single scandium atom substituted into the platinum lattice 2.3 Å beneath the (111) face / BEEF-vdW on rescaled rev-vdW-DF2 geometries (remark: the same calculation in rev-vdW-DF2 missed its lab check on pure metals) / ΔE_sub (Sc from Sc(s), Pt to Pt(s)): -4.55 eV / solute segregation energy (zero at the corresponding site 4.6 Å deep, negative where this site is more stable): -0.36 eV
V_O defect in the vicinity of the interface between HfO2/SiO2 and Si0.75Ge0.25(001) coherently strained to Si, 2.6 Å into the amorphous SiO2 from interface 1, the upper (001) face of Si0.75Ge0.25 against SiO2, total charge 0, reaction: among the atoms of Si-Si + HF, a step that breaks F-H and forms Hf-O, O-Hf, Si-H and Si-F / HISS (remark: one path at one site in one model; the reactants have a lower arrangement; not checked against measurements) / ΔE = E_final − E_initial: -4.07 eV
monoclinic HfO2 [P21/c], H–W complex (H_i–W_Hf), total magnetic moment 1 μB for q = -2 and 0 μB for q = -3 / HISS + one-dimensional multiphonon theory with HSE06 coupling (remark: such values missed their lab check badly, and real capture can be far faster) / direct multiphonon electron capture cross-section at 300 K, charge state -2: 4.2e-19 cm²
Ru2Al3 [I4/mmm], Zr diffusion by exchange with a vacancy, solute Zr substituted for Ru plus an Ru vacancy as the starting pair, whose minimum-energy configuration has Zr on the Al site, rich conditions bounded by the pure elements or by vacancies forming spontaneously, ignoring competing phases / RPBE on r2SCAN geometries (remark: the same calculation in r2SCAN missed its lab check; diffusion in real samples may be far faster) / activation energy for diffusion including vacancy formation in the ruthenium-rich limit: 4.89 eV / activation energy for diffusion including vacancy formation in the aluminum-rich limit: 3.21 eV
Ir(111), with a quarter layer of O in fcc hollows (2×2), band of the skeletal bend at CH bonded to two C and Ru (mixed with the antisymmetric Ru-C stretch of CH bonded to two C and Ru; skeletal bend at C bonded to two C, Ir and Ru; the lower in wavenumber of 2 such; 4 modes per cell) at the reacting site after the step RuCp2 → C10H9Ru* + H* (RuCp2 dissociates at a C-H bond of a ring), 1.0 nm² cell / DFT-PBEsol (remark: not checked against measurements; the product may have lower forms) / IR intensity per cell with the field normal to the surface: 2.2 km/mol
amorphous Al2O3 film on bixbyite-phase In2O3(001), O atom (bonded to 1 H at 0.98 Å and 3 In at 2.27 to 2.30 Å; bonded to the added H; 2.8 Å into the bixbyite In2O3 from the interface) at Hf on In's site with added H (charge +2; 3.6 Å into the bixbyite In2O3 from the interface) in a stack / PBEsol ΔSCF on HSE06 geometries (remark: atoms' shifts narrowly missed their lab check; one small model of the interface) / core-level O 1s binding-energy shift (relative to the mean line inside the bixbyite In2O3 without the defect): 2.26 eV / initial-state part of the O 1s shift (relative to the mean line inside the bixbyite In2O3 without the defect): 1.61 eV / final-state (screening) part of the O 1s shift (relative to the mean line inside the bixbyite In2O3 without the defect): 0.65 eV
alpha-Al2O3 [R-3c], Zn–Ge complex (Zn_Al–Ge_Al), most stable geometry for each charge state / DFT-r2SCAN (remark: the supercell may bias an open shell's anisotropy; not checked against measurements) / P_min (q = +1, EF at VBM), lowest principal value of the elastic dipole tensor Pij (P > 0 for expansion): 5.2 eV / middle principal elastic dipole moment at charge +1, Fermi level at VBM (sign convention: positive expands the crystal): 8.3 eV / largest principal value of the elastic dipole tensor in charge state +1 with the Fermi level at the VBM (positive for lattice expansion): 14.6 eV
rhombohedral perovskite LaAlO3, Be incorporated on the La sublattice, using elemental reference phases for the atomic chemical potentials / r2SCAN with HSE06 band edges (remark: not checked against measurements) / formation energy ΔEf with the Fermi level at the center of the bandgap: 5.44 eV / equilibrium charge state for a mid-gap Fermi level: -1 e